Computed values

PET-OMat-S (machine-learned potential) run on Fe2La3N3P2 (space group I4/mmm), (100) slab, 5.6 Å film (remark: doubtful: the cells may differ in a second way, such as a distortion that only some of them made, so their differences needn't come from the stated change) finished: surface formation energy = 1.63 J/m²
N12-SX run on MgCs2Cl4 (space group I4/mmm), (100) slab, 7.6 Å film (remark: doubtful: it includes the strain energy of another functional's geometry) finished: surface formation energy = 0.20 J/m²
MACE-MPA-0 (machine-learned potential) run on ZnCu2Au (space group I-4m2), (100) slab, 3.8 Å film finished: surface formation energy = 1.12 J/m²
vdW-DF3-opt2 run on AgScSrSeTe2 (space group Cmcm), (110) slab, 8.1 Å film (remark: doubtful: it includes the strain energy of another functional's geometry) finished: surface formation energy = 0.65 J/m²
GGA-PBEsol run on silver antimony disulfide (space group P2/c), (001) slab, 5.4 Å film finished: surface formation energy = 0.24 J/m²
GGA-PBEsol run on Sn3Pd4Mg2 (space group C2/m), (110) slab, 7.8 Å film finished: surface formation energy = 1.03 J/m²
r²SCAN run on Fr2TeS2 (space group Cmc2_1), (110) slab, 6.4 Å film finished: surface formation energy = 0.17 J/m²
r²SCAN run on GaMoTa2 (space group P4/mmm), (110) slab, 9.4 Å film finished: surface formation energy = 2.14 J/m²
optB88-vdW run on Sr2P (space group Fd-3m), (110) surface, 11.0 Å film (remark: doubtful: it includes the strain energy of another functional's geometry) finished: surface formation energy = 0.82 J/m²
PET-OMat-S (machine-learned potential) run on MgTaGe (space group P4/nmm), (100) surface, 11.9 Å film finished: surface formation energy = 1.56 J/m²
DFT-LDA run on Ta4CoAl (space group P4/mcc), (101) surface, 7.8 Å film (remark: doubtful: it includes the strain energy of another functional's geometry) finished: surface formation energy = 2.88 J/m²
PET-OMat-S (machine-learned potential) run on AgAu2PdCa4 (space group R-3m), (11-20) slab, 12.6 Å film finished: surface formation energy = 0.51 J/m²
DFT-LDA run on Ti5Mg (space group P-6m2), (11-20) slab, 7.3 Å film (remark: doubtful: it includes the strain energy of another functional's geometry) finished: surface formation energy = 1.84 J/m²
HSE run on InAg2 (space group Pnma), (001) slab, 13.2 Å film (remark: doubtful: it includes the strain energy of another functional's geometry) finished: surface formation energy = 0.82 J/m²
WC run on Ti3Ni5 (space group P4/mmm), (110) surface, 10.8 Å film (remark: doubtful: it includes the strain energy of another functional's geometry) finished: surface formation energy = 2.27 J/m²
HSE12s run on Sn3Pd2Ca3 (space group C2/m), (010) slab, 11.5 Å film (remark: doubtful: it includes the strain energy of another functional's geometry) finished: surface formation energy = 1.12 J/m²
r2SCAN+rVV10 run on PbCdAsP (space group Cc), (010) slab, 12.9 Å film (remark: doubtful: it includes the strain energy of another functional's geometry) finished: surface formation energy = 0.65 J/m²
HSE run on zirconium orthogermanate (space group I4_1/amd), (110) slab, 4.7 Å film finished: surface formation energy = 1.13 J/m²
r²SCAN run on ordered Ga0.5Al0.5P (space group P2_1/m), (001) slab, 19.3 Å film finished: surface formation energy = 0.47 J/m²
HSE run on Sn4NiPd (space group P2_1/c), (010) slab, 7.0 Å film (remark: doubtful: it includes the strain energy of another functional's geometry) finished: surface formation energy = 0.60 J/m²
SevenNet-l3i5 (machine-learned potential) run on AlCo2Zr (space group Fm-3m), (110) slab, 4.2 Å film finished: surface formation energy = 1.65 J/m²
r²SCAN run on Al3Ir (space group P6_3/mmc), (0001) slab, 15.5 Å film finished: surface formation energy = 1.53 J/m²
TPSS run on Zr2N2S (space group P-3m1), (11-20) slab, 7.2 Å film (remark: doubtful: it includes the strain energy of another functional's geometry) finished: surface formation energy = 1.60 J/m²
PET-OMAD-S (machine-learned potential) run on ZnCaBa (space group P4/nmm), (110) slab, 10.9 Å film finished: surface formation energy = 0.36 J/m²